HSE06 on r2SCAN geometries run on amorphous In-Ga-O with In:Ga = 1:2, Ga atom (neighbours O at 1.82, 1.88 and 1.98 Å; H at 2.13 Å; nearest metal Ga at 3.06 Å; 1.82 Å from the defect) with the most spin in its sphere at an O vacancy holding one H (charge 0; as H on metal; the missing O was bonded to 1 In and 2 Ga; nearest metals Ga at 1.8 Å, Ga at 1.9 Å, In at 2.5 Å, In at 3.3 Å and Ga at 3.4 Å) (remark: not checked against measurements; a learned potential made the glass; this method's Ga and In couplings were 30 to 70% too small in two measured radicals; the isotropic part lacks core polarization; this form is never the stable one in HSE06) finished: ⁶⁹Ga Fermi-contact hyperfine constant = 2284 MHz, ⁶⁹Ga principal hyperfine coupling (smallest in magnitude) = 2223 MHz, intermediate-magnitude ⁶⁹Ga A-tensor principal component = 2224 MHz, largest-magnitude ⁶⁹Ga A-tensor principal component = 2405 MHz